At the r2SCAN+rVV10 level, the reaction O-H* + HfCl4 → O-HfCl3* + HCl (first ligand exchange) on OH-terminated amorphous SiO2 (4.1 OH/nm²) (periodic surface cell, 1.45 nm²) (remark: one patch of a glass that a learned potential made; the reference surface relaxed to a lower form) shows a zero-point correction to the activation barrier (from the adsorbed state) of -0.10 eV, a zero-point correction to the transition-state energy (relative to the separated reactants) of -0.09 eV, a zero-point correction to the adsorption energy before reaction of 0.02 eV and a zero-point correction to the reaction energy (from the separated reactants to the separated products) of -0.09 eV.